{"formula": "Al31 Au1", "sg": "Pm-3m", "case": "(2 1 1) surface", "xc": "r2SCAN", "surface energy [J/m²]": 1.05}
{"formula": "L12 PdCu3", "sg": "Pm-3m", "case": "(1 1 1) surface", "xc": "the study of adsorption in HSE06 (starting from r2SCAN's structures)", "adsorption energy of S by HSE06 [eV]": -0.883}